At the r2SCAN+U level, V4FeO12 in P1, No. 1 shows a C44 of 20.9 GPa, a C55 of 25.6 GPa, a C66 of 26.4 GPa, a C14 of -1.3 GPa, a C15 of -1.2 GPa and a C16 of -0.6 GPa. According to r2SCAN meta-GGA, PtCr3N in P-4m2, No. 115 has a ρλ along the worst axis of 33.8 ×10⁻¹⁶ Ω m². At the GW (G0W0@r2SCAN) level, AgAuF5 in P-1 shows a calculated energy band gap of 2.07 eV. At the r2SCAN meta-GGA level, TiNbPdCu in P4mm shows a Nb quadrupolar coupling magnitude of 22.8 MHz, a highest nuclear quadrupole resonance frequency of niobium of 3.79 MHz, a Pd-site V_zz of -6.42 ×10²¹ V/m², an asymmetry parameter of the electric field gradient at Pd of 0.00, a Pd quadrupolar coupling magnitude of 103 MHz and a highest nuclear quadrupole resonance frequency of palladium of 30.8 MHz. According to r2SCAN meta-GGA, InSc4C2S in P-6m2, No. 187 has a Bader volume averaged over Sc sites of 10.5 Å3, a Bader volume averaged over In sites of 34.7 Å3, a Bader volume averaged over C sites of 18.2 Å3 and a Bader volume averaged over S sites of 23.1 Å3. At the r2SCAN+U+rVV10 shifted to the HSE06 gap level, AgCoCl4 in P2/c shows a calculated energy difference ΔE (absorption onset minus band gap) of 0.09 eV, an E_onset (direct absorption, α = 10/μm) of 1.57 eV, an optical absorption coefficient for vertical transitions at a wavelength of 589 nm of 7.4 per μm and an ideal solar conversion efficiency of a 0.5 micron thick PV cell without phonon-assisted absorption of 30.4 %. At the r2SCAN+rVV10 level, LiK5As2 in P63/mmc, No. 194 shows a density of states effective mass for electrons of 0.20 m0, a conduction band effective density of states N_c at room temperature of 2.2e+18 cm^-3, a gap to the next-higher conduction band of 0.81 eV, an effective mass of holes of 4.1 m0, a valence-band density-of-states effective mass of 11 m0 and a VB effective density of states at room temperature of 9.5e+20 cm^-3. At the r2SCAN meta-GGA level, Sn2ZnLa2 in C2/m, No. 12 shows a CIE L* of 77, an a* of -2, a colour coordinate b* of 2 and a C*_ab of 3.